First-principles data

orthorhombic ZrSiO4 [Pmmm] by GGA-PBEsol => wavenumber of the lowest-lying optical phonon at the Brillouin zone centre (negative if imaginary) -256.4 1/cm, mean high-frequency relative permittivity 4.724, orientationally averaged refractive index in the long-wavelength limit 2.173; vs measured: ZrSiO4 (zircon, I41/amd): electronic permittivity 3.84 (above 10^12 Hz), refractive index 1.95 (average value)
orthorhombic BaPbHf2O6 [Pmm2], +6.75% shear strain between [001] and [010] by GGA-PBEsol => wavenumber of the lowest-lying optical phonon at the Brillouin zone centre (negative if imaginary) 43.49 1/cm, mean high-frequency relative permittivity 5.333, orientationally averaged refractive index in the long-wavelength limit 2.309
tetragonal Ti5Ni4Pt [P4/mmm] by PET-OMat-S (machine-learned potential) => wavenumber of the lowest-lying optical phonon at the Brillouin zone centre (negative if imaginary) 46.24 1/cm
In6AlAs6Bi [R3m] by SevenNet-l3i5 (machine-learned potential) => wavenumber of the lowest-lying optical phonon at the Brillouin zone centre (negative if imaginary) 19.83 1/cm